Formula, Space group, System, Method, Remark, Result, experiment
As1 B1 Ba1 Ir2, No. 107, -, r²SCAN+rVV10, -, D(E) averaged from about 0.2 eV below to about 0.2 eV above E_F 0.273 states/eV per atom, -
Ag2TlO4, I41/a, -, MACE-MPA-0 (machine-learned potential), -, bulk modulus K 97 GPa, -
Hf3 Ir6 Sc1 Y2, No. 71, -, HSE06, -, D(E) averaged from about 0.4 eV below to about 0.4 eV above E_F 0.381 states/eV per atom, -
Ca7 In3 O2, No. 65, at a pressure of 1 GPa, SCAN+rVV10, -, computed VBM–CBM gap 0.00 eV, -
Mg1 S6 Se1 Zn6, No. 160, "biaxial ε_∥ = +2%, (0001) plane", PET-OMat-S+D3(BJ) (machine-learned potential), -, elastic strain energy 7.089 meV atom⁻¹; average in-plane stress (tensile positive) 2.703 GPa, -
hexagonal Gd2O3, -, "biaxial ε_∥ = -0.8%, (11-20) plane", r2SCAN, -, net spin moment 2.80 μ_B/atom, -
Fe1 Ni5, No. 12, -, vdW-DF2, -, net spin moment 0.91 μ_B/atom, -
Ba1 O6 Pb1 Sn2, No. 25, "biaxial ε_∥ = -4.5%, (010) plane", SevenNet-l3i5 (machine-learned potential), -, elastic strain energy 56.77 meV atom⁻¹; average in-plane stress (tensile positive) -15.28 GPa, -
Pd2SnSb, Amm2, -, r2SCAN, doubtful: it includes the strain energy of another functional's geometry, formation energy -0.36 eV/atom, -
TiTe3, P4/mmm, -, r2SCAN, -, net spin moment 0.49 μ_B/atom, -
Cr1 Te4 V4, No. 87, -, HSE06, -, computed VBM–CBM gap 0.68 eV, -
S7 Ta1 Te1 W3, No. 156, -, r²SCAN+D3(BJ), -, mean atomic volume 19.1 Å^3/atom, -
ordered Cd0.5Hg0.5S, No. 11, -, r²SCAN+rVV10, -, effective mass of electrons 0.19 m₀, -
Cr1 N1, No. 139, -, LDA, -, D(E) averaged from about 0.4 eV below to about 0.4 eV above E_F 0.861 states/eV per atom; highest spin magnetic moment among all atomic sites 1.697 Bohr magnetons, "Cr1 N1 (phase not stated): ordered moment 2.4 μB (for Cr, 77 K)"
Mo8 Pd1, No. 139, -, SevenNet-0 (machine-learned potential), without LO-TO splitting, highest-frequency Γ mode without LO–TO splitting 204 cm⁻¹, -
ordered Sc0.25In0.25Al0.5N, No. 156, -1% axial strain in the [0001] direction, PET-OMat-S (machine-learned potential), -, mean atomic volume 12.9 Å^3/atom, -
Co1 Ir7 Ru4, No. 5, -1.2% axial strain in the [010] direction, PBEsol, -, mean atomic volume 13.4 Å^3/atom, -
As3 Cu1 Ge2, No. 9, -, MACE-MPA-0 (machine-learned potential), -, shear modulus (VRH average) 19.01 GPa; aggregate Young's modulus Y (VRH) 51.08 GPa; Hill-averaged Poisson ratio 0.344; longitudinal sound velocity v_l (polycrystalline) 3.867 km/s; v_t (polycrystal) 1.888 km/s; θ_D^el 223.7 K, -
ilmenite-type ZnTiO3, -, -1% axial strain in the [0001] direction, PBEsol, -, mean atomic volume 10.2 Å^3/atom, -
diamond-cubic Ge, -, -, PBEsol, -, D(E) averaged from about 0.2 eV below to about 0.2 eV above E_F 0.018 states/eV per atom; shear modulus (VRH average) 48.00 GPa; aggregate Young's modulus Y (VRH) 116.4 GPa; C11 114.5 GPa; C12 43.76 GPa; C44 58.91 GPa, "shear modulus 56.4 GPa (treated as isotropic solid), Young's modulus 130 GPa, C11 128.5 GPa (single crystal, 298 K, adiabatic), C12 48 GPa (diamond), C44 66.799 GPa (diamond, single crystal, 298 K)"
ScGeNO2, Imma, on the lattice of ScTiNO2, LDA, -, directional harmonic mean hole mass ⟨1/m_h*⟩⁻¹ 0.634 m₀, -
Al3 Co1 Cu2, No. 123, -, r2SCAN, -, mean atomic volume 12.4 Å^3/atom, -
Ni1 O4 V1, No. 74, "biaxial ε_∥ = +1.2%, (001) plane", PBEsol, doubtful, elastic strain energy 4.027 meV atom⁻¹; average in-plane stress (tensile positive) 5.997 GPa, -
La1 Mg2 Nd1, No. 225, -, PBEsol, not the ground state, formation energy 0.02 eV/atom, -
Ir1 Ni1 P1, No. 129, -, HSEsol, -, computed VBM–CBM gap 0.00 eV, -
Lu1 Ni5, No. 191, +3% axial strain in the [0001] direction, PBEsol+DMFT, -, maximum dynamically screened moment of a d shell in the paramagnetic state 0.186 Bohr magnetons; maximum equal-time d-shell moment 1.034 Bohr magnetons; mass enhancement m*/m 1.792, -
NbPt3S8, P-3m1, -, r²SCAN+D3(BJ), -, mean atomic volume 19.0 Å^3/atom, -
Al4 Nb2 Y1, No. 139, -, r2SCAN, -, D(E) averaged from about 0.2 eV below to about 0.2 eV above E_F 0.471 states/eV per atom; shear modulus (VRH average) 82.50 GPa; aggregate Young's modulus Y (VRH) 201.2 GPa; C11 214.0 GPa; C12 89.56 GPa; C13 64.90 GPa, -
Cr1 Cu2 Fe5, No. 139, -, PBEsol, doubtful, formation energy 0.11 eV/atom, -
Ir2 La1 Si1 Sn1, No. 107, -, rMS-RPBEl, -, mean atomic volume 19.6 Å^3/atom, -
Na2 Sb2 Th1, No. 164, -, HSEsol, -, mean atomic volume 30.9 Å^3/atom, -
Ga3Al2As4Sb, Cm, on the lattice of Ga3Al2P4Sb, r2SCAN, -, average distance from each atom to its closest neighbor 2.401 Å; mean distance between the arsenic site and the 4 closest atoms 2.393 Å, -